DFT results

NiPd₃In₈ intermetallic [Pm3̄m] by DFT (LDA) -> ΔE_mix vs. Fm3̄m PdIn₂ and Fm3̄m NiIn₂ 2.120 meV per atom